[r2SCAN meta-GGA] PdHf2O6 [P4_2/mnm]: E_f = -2.6 eV per atom
[r2SCAN meta-GGA] YMn2B2 [I4/mmm]: D_calc = 5.88 g/cm3, decomposition energy (negative if stable) = 51 meV/atom, cohesive energy (E_coh) = 4.98 eV per atom, electronic density of states at the Fermi level N(E_F) = 0.42 per eV per atom
[r2SCAN meta-GGA] Mg2Al4Se7S [R3m]: bulk modulus = 27 GPa
[PBEsol+DMFT at 600 K with no U on the anions] RuOs2O6 [P4_2/mnm], double counting: following, bands: pbesol, kelvin: 600: smaller of the magnetic-ion shares of the valence and conduction band edge states in DMFT, taken as 0 when no gap exists or a wide band sets it = 0.00 %
[r2SCAN meta-GGA] SrIn2WTe6 [P-3m1] (remark: the magnetic order is undecided): largest atomic magnetic moment = 1.90 Bohr magnetons, net magnetization = 0.07 T, magnitude of the spin polarisation of the Fermi-level density of states = 79 %, min(E_non-FM) − E_FM = 0.0 meV per magnetic atom
[r2SCAN meta-GGA] CoRuS4 [P2_1/c]: D_calc = 5.47 g/cm3, decomposition energy (negative if stable) = 15 meV/atom, cohesive energy (E_coh) = 4.37 eV per atom, electronic density of states at the Fermi level N(E_F) = 0.18 per eV per atom
[r2SCAN meta-GGA] Ni5Si [Cmmm]: D_calc = 8.51 g/cm3, decomposition energy (negative if stable) = 28 meV/atom, cohesive energy (E_coh) = 4.92 eV per atom, electronic density of states at the Fermi level N(E_F) = 0.82 per eV per atom
[r2SCAN meta-GGA] TiW2Ni [Pmmm]: largest atomic magnetic moment = 0.55 Bohr magnetons, net magnetization = 0.00 T, magnitude of the spin polarisation of the Fermi-level density of states = 0.00 %, min(E_non-FM) − E_FM = -16 meV per magnetic atom
[r2SCAN meta-GGA] Bi2Tc2O7 [Ima2], (1 0 0) surface plane (remark: may be polar): surface energy σ = 1.3 J/m^2
[r2SCAN+rVV10] In2SbTe5 [P1]: atomic volume = 36 A^3/atom
[B3LYP] CsRb4GeO3(NH)(NH2) [P-1]: computed E_g = 3.2 eV
[r2SCAN meta-GGA] FePt2Cu [P4/mmm], species: O2, start: crystal: relative mass taken up as O2 in the first step = 3.1 %
[r2SCAN meta-GGA] B19 WIr: magnetization M = 0.0 μB/atom
[r2SCAN meta-GGA] Mn2SnGe [P-1]: atomic volume = 18 A^3/atom
[r2SCAN+rVV10] CuAlSn2O6 [Pc]: D_calc = 5.65 g/cm3, decomposition energy (negative if stable) = 93 meV/atom, cohesive energy (E_coh) = 5.20 eV per atom, electronic density of states at the Fermi level N(E_F) = 0.08 per eV per atom
[r2SCAN meta-GGA] W2NiCu [P-1]: D_calc = 14.92 g/cm3, decomposition energy (negative if stable) = 83 meV/atom, cohesive energy (E_coh) = 6.06 eV per atom, electronic density of states at the Fermi level N(E_F) = 0.57 per eV per atom
[r2SCAN meta-GGA] In2NbO5 [Pc]: E_f = -2.2 eV per atom
[r2SCAN meta-GGA] CaZrSe3 [P6/mmm]: E_f = -1.6 eV per atom
[r2SCAN+rVV10] BiSbSe3 [P2_1/m]: elastic shear modulus = 15 GPa, Young's modulus of elasticity = 38 GPa
[r2SCAN+rVV10] BeAl2Ge2As4 [Pc]: D_calc = 4.39 g/cm3, decomposition energy (negative if stable) = 24 meV/atom, cohesive energy (E_coh) = 3.88 eV per atom
[r2SCAN+rVV10] Mn2Ga2Al2Te7Se [Pm]: bulk modulus = 33 GPa
[PBEsol+DMFT at 600 K with a fixed double counting] Nb2Te3 [C2/m]: smaller of the magnetic-ion shares of the valence and conduction band edge states in DMFT, taken as 0 when no gap exists or a wide band sets it = 0.00 %
[r2SCAN meta-GGA] Na3Mn2P3 [Imma]: magnetization M = 0.0 μB/atom
[r2SCAN meta-GGA] TiMo4Co3 [R-3m]: D_calc = 9.00 g/cm3, decomposition energy (negative if stable) = 130 meV/atom, cohesive energy (E_coh) = 5.15 eV per atom, electronic density of states at the Fermi level N(E_F) = 0.62 per eV per atom
[r2SCAN+rVV10] CuHgO2 [Imma]: magnetization M = 0.0 μB/atom
[r2SCAN meta-GGA] YHfNi2Si2 [P-6m2]: bulk modulus = 138 GPa
[r2SCAN meta-GGA] VMoC [P2_12_12]: magnetization M = 0.0 μB/atom
[optB86b-vdW] Bi2Sb2Se3 [R-3m]: atomic volume = 30 A^3/atom
[GGA-PBEsol] LaFeGa2Al4 [P4/mmm]: E_f = -0.4 eV per atom
[r2SCAN meta-GGA] Ba2IrO5 [Pnma]: largest atomic magnetic moment = 1.02 Bohr magnetons, net magnetization = 0.00 T, min(E_non-FM) − E_FM = -61 meV per magnetic atom
[r2SCAN meta-GGA] MgAl2TiO6 [Pna21]: D_calc = 3.78 g/cm3, decomposition energy (negative if stable) = 41 meV/atom, cohesive energy (E_coh) = 6.30 eV per atom
[r2SCAN meta-GGA] Fe5Pd [F-43m]: atomic volume = 13 A^3/atom